Simulation summary

wurtzite AlN co-doped with Ga (12.5% of cation sites) and Gd (12.5% of cation sites), cell and ions relaxed to zero stress, single Al36Ga6Gd6N48 SQS cell by r2SCAN+rVV10 (remark: this method missed its lab check) → k_t² 7.0 %
wurtzite ZnO co-doped with Li (25% of cation sites) and Al (25% of cation sites), cell and ions relaxed to zero stress, single Zn24Li12Al12O48 SQS cell by r2SCAN+rVV10 (remark: not checked against measurements) → k_t² 11.5 %
wurtzite AlN co-doped with Sr (8.33% of cation sites) and Si (8.33% of cation sites), cell and ions relaxed to zero stress, single Al40Sr4Si4N48 SQS cell by r2SCAN (remark: the same calculation in r2SCAN+rVV10 missed its lab check) → k_t² 4.3 %
Al0.67Sc0.33N (wurtzite), La content 16.7% of cation sites, cell and ions relaxed to zero stress, single Al24Sc16La8N48 SQS cell by LDA (remark: the same calculation in r2SCAN+rVV10 missed its lab check) → k_t² 16.1 %
wurtzite GaN co-doped with Ca (8.33% of cation sites) and Ta (4.17% of cation sites), cell and ions relaxed to zero stress, single Ga42Ca4Ta2N48 SQS cell by LDA (remark: not checked against measurements) → k_t² 3.2 %
Al0.67Sc0.33N (wurtzite), Ga content 16.7% of cation sites, (0001) growth plane, 0% biaxial strain, disorder represented by a single quasi-random Al24Sc16Ga8N48 supercell by r2SCAN+rVV10 (remark: this method missed its lab check) → k_t² 17.9 %
AlN (wurtzite), Nd content 16.7% of cation sites, cell and ions relaxed to zero stress, single Al40Nd8N48 SQS cell by r2SCAN+rVV10 (remark: this method missed its lab check) → k_t² 5.0 %
wurtzite AlN with C on 4.17% of the anion sites and O on 4.17% of the anion sites, stress-free, Al48C2N44O2 cell by HSE06 (remark: the same calculation in r2SCAN+rVV10 missed its lab check) → k_t² 7.8 %
AlN (wurtzite), Y content 8.33% of cation sites, (0001) growth plane, -1% biaxial strain, disorder represented by a single quasi-random Al44Y4N48 supercell by r2SCAN+rVV10 (remark: this method missed its lab check) → k_t² 6.9 %
wurtzite AlN with O on 6.25% of the anion sites and compensating vacancies on 2.08% of the cation sites, stress-free, Al47N45O3 cell by PBEsol (remark: the same calculation in r2SCAN+rVV10 missed its lab check) → k_t² 7.6 %
wurtzite GaN co-doped with Li (12.5% of cation sites) and Ti (25% of cation sites), cell and ions relaxed to zero stress, single Ga30Ti12Li6N48 SQS cell by HSE06 (remark: not checked against measurements; functionals disagree widely) → k_t² 2.4 %
GaN (wurtzite), Sc content 45.8% of cation sites, cell and ions relaxed to zero stress, single Ga26Sc22N48 SQS cell by PBEsol (remark: not checked against measurements) → k_t² 17.5 %
wurtzite AlN co-doped with Mg (4.17% of cation sites) and Ta (2.08% of cation sites), cell and ions relaxed to zero stress, single Al45Mg2TaN48 SQS cell by HSE06 (remark: the same calculation in r2SCAN+rVV10 missed its lab check) → k_t² 8.3 %
wurtzite GaN co-doped with Ca (16.7% of cation sites) and Ti (16.7% of cation sites), (0001) growth plane, 0% biaxial strain, disorder represented by a single quasi-random Ga32Ca8Ti8N48 supercell by r2SCAN (remark: not checked against measurements) → k_t² 3.5 %
wurtzite Zn0.67Mg0.33O with Be on 8.33% of the cation sites, stress-free, one quasi-random Zn28Mg16Be4O48 cell by LDA (remark: not checked against measurements) → k_t² 12.0 %
wurtzite GaN co-doped with Ca (16.7% of cation sites) and Ge (16.7% of cation sites), cell and ions relaxed to zero stress, single Ga32Ca8Ge8N48 SQS cell by r2SCAN (remark: not checked against measurements) → k_t² 2.0 %
wurtzite Al0.67Sc0.33N with Ga on 8.33% of the cation sites, (0001) film at -2% biaxial strain, one quasi-random Al28Sc16Ga4N48 cell by r2SCAN+rVV10 (remark: this method missed its lab check) → k_t² 9.9 %
wurtzite Zn0.67Mg0.33O with Zr on 4.17% of the cation sites and compensating vacancies on 4.17% of the cation sites, stress-free, one quasi-random Zn28Mg16Zr2O48 cell by PBEsol (remark: not checked against measurements) → k_t² 15.8 %
wurtzite AlN with Li on 4.17% of the cation sites and Si on 8.33% of the cation sites, stress-free, one quasi-random Al42Si4Li2N48 cell by r2SCAN (remark: the same calculation in r2SCAN+rVV10 missed its lab check) → k_t² 6.3 %
wurtzite AlN co-doped with Mg (16.7% of cation sites) and Si (16.7% of cation sites), (0001) growth plane, +3% biaxial strain, disorder represented by a single quasi-random Al32Mg8Si8N48 supercell by r2SCAN+rVV10 (remark: this method missed its lab check) → k_t² 15.8 %
wurtzite AlN co-doped with Zn (25% of cation sites) and Sn (25% of cation sites), cell and ions relaxed to zero stress, single Al24Zn12Sn12N48 SQS cell by HSE06 (remark: the same calculation in r2SCAN+rVV10 missed its lab check) → k_t² 5.3 %
wurtzite GaN co-doped with Zn (8.33% of cation sites) and Ti (8.33% of cation sites), cell and ions relaxed to zero stress, single Ga40Zn4Ti4N48 SQS cell by r2SCAN+rVV10 (remark: not checked against measurements) → k_t² 2.1 %
wurtzite GaN co-doped with Ca (25% of cation sites) and Hf (25% of cation sites), cell and ions relaxed to zero stress, single Ga24Ca12Hf12N48 SQS cell by LDA (remark: not checked against measurements) → k_t² 18.4 %
wurtzite ZnO with Mg on 33.3% of the cation sites, (0001) film at +1% biaxial strain, one quasi-random Zn32Mg16O48 cell by PBEsol (remark: not checked against measurements) → k_t² 14.9 %